## one Mg atom on free-standing graphene with a divacancy whose 4 rim atoms are replaced by O
RPBE on r2SCAN+rVV10 geometries results
remark: the same calculation in r2SCAN+rVV10 missed its lab check
binding energy at the global-minimum site with respect to the free atom, positive if bound: -0.24 eV
energy relative to an adatom on the pristine sheet at its deepest site: 0.19 eV

## one Ni atom on free-standing monolayer GaS with one S vacancy in the upper face
r2SCAN+rVV10 results
remark: this method missed its lab check
binding energy at the global-minimum site with respect to the free atom, positive if bound: 5.39 eV
saddle-point energy for passing through, measured from the free-atom limit: -2.46 eV
energy at the most stable site relative to bulk Ni: -0.55 eV
energy of the penetration transition state referenced to bulk Ni: 2.39 eV

## one Ni atom on free-standing monolayer 1H-TaS2 with one Ta vacancy
rev-vdW-DF2 results
remark: the same calculation in r2SCAN+rVV10 missed its lab check
binding energy at the global-minimum site with respect to the free atom, positive if bound: 7.43 eV
saddle-point energy for passing through, measured from the free-atom limit: -7.16 eV
energy at the most stable site relative to bulk Ni: -2.55 eV
energy of the penetration transition state referenced to bulk Ni: -2.28 eV
energy relative to an adatom on the pristine sheet at its deepest site: -3.13 eV
transition-state energy of through-layer migration, adatom on the pristine layer as reference: -2.85 eV

## 1H-MoS₂ monolayer, free-standing, with one top-side S point vacancy and one Ru atom
RPBE on r2SCAN+rVV10 geometries results
remark: the same calculation in r2SCAN+rVV10 missed its lab check
binding energy at the global-minimum site with respect to the free atom, positive if bound: 3.94 eV
saddle-point energy for passing through, measured from the free-atom limit: 0.10 eV
energy relative to an adatom on the pristine sheet at its deepest site: -1.68 eV
transition-state energy of through-layer migration, adatom on the pristine layer as reference: 2.36 eV

## one Al atom on free-standing monolayer 1T-HfS2 with two S vacancies, one in each face and as close as they can be
rev-vdW-DF2 on r2SCAN+rVV10 geometries results
remark: the same calculation in r2SCAN+rVV10 missed its lab check
binding energy at the global-minimum site with respect to the free atom, positive if bound: 2.66 eV
saddle-point energy for passing through, measured from the free-atom limit: -1.76 eV
energy relative to an adatom on the pristine sheet at its deepest site: -0.19 eV
transition-state energy of through-layer migration, adatom on the pristine layer as reference: 0.72 eV

## one Co atom on a free-standing 1H-WS₂ sheet with an O impurity on one S site of the upper surface
RPBE on r2SCAN+rVV10 geometries results
remark: the same calculation in r2SCAN+rVV10 missed its lab check
binding energy at the global-minimum site with respect to the free atom, positive if bound: 1.69 eV
saddle-point energy for passing through, measured from the free-atom limit: 2.34 eV
energy relative to an adatom on the pristine sheet at its deepest site: 0.01 eV
transition-state energy of through-layer migration, adatom on the pristine layer as reference: 4.05 eV

## single Hf atom on freestanding pristine monolayer 1T-HfS₂
r2SCAN+rVV10 results
remark: this method missed its lab check; may not be converged
binding energy at the global-minimum site with respect to the free atom, positive if bound: 4.78 eV
saddle-point energy for passing through, measured from the free-atom limit: -2.06 eV
energy at the most stable site relative to bulk Hf: 1.91 eV
energy of the penetration transition state referenced to bulk Hf: 4.62 eV

## one Pd atom on free-standing monolayer h-BN with a single B vacancy whose 3 rim atoms are replaced by O
RPBE on r2SCAN+rVV10 geometries results
remark: the same calculation in r2SCAN+rVV10 missed its lab check
binding energy at the global-minimum site with respect to the free atom, positive if bound: 0.51 eV
saddle-point energy for passing through, measured from the free-atom limit: 1.51 eV
energy relative to an adatom on the pristine sheet at its deepest site: -0.03 eV
transition-state energy of through-layer migration, adatom on the pristine layer as reference: 1.99 eV

## Re single atom on pristine 1H-phase MoTe₂ monolayer, free-standing
RPBE on r2SCAN+rVV10 geometries results
remark: the same calculation in r2SCAN+rVV10 missed its lab check; a second code binds it more weakly
binding energy at the global-minimum site with respect to the free atom, positive if bound: 4.00 eV
saddle-point energy for passing through, measured from the free-atom limit: -0.72 eV

## Cu (Fm3̄m), H-N interstitial pair, 108-site supercell
RPBE on rescaled r2SCAN geometries results
remark: not checked against measurements
binding energy of the lowest-energy configuration found (positive = attractive): 0.006 eV

## one Zn atom on substrate-free monolayer 1H-WSe₂ with one vacant W site
r2SCAN+rVV10 results
remark: this method missed its lab check
binding energy at the global-minimum site with respect to the free atom, positive if bound: 3.17 eV
energy at the most stable site relative to bulk Zn: -1.48 eV
energy relative to an adatom on the pristine sheet at its deepest site: -2.99 eV

## single Zn atom on free-standing ML 1H-MoS₂ with one empty S column
RPBE on r2SCAN+rVV10 geometries results
remark: the same calculation in r2SCAN+rVV10 missed its lab check
binding energy at the global-minimum site with respect to the free atom, positive if bound: -0.41 eV
saddle-point energy for passing through, measured from the free-atom limit: 3.46 eV
energy relative to an adatom on the pristine sheet at its deepest site: 0.26 eV
transition-state energy of through-layer migration, adatom on the pristine layer as reference: 3.30 eV